Simulation summary

GGA-PBE run on CaNd2Te4 (space group R-3m) (remark: 4f moments left out) finished: magnetic moment = 0.00 μB/atom
r2SCAN meta-GGA run on cubic PdAgCsCl6 (space group F-43m) finished: magnetic moment = 0.00 μB/atom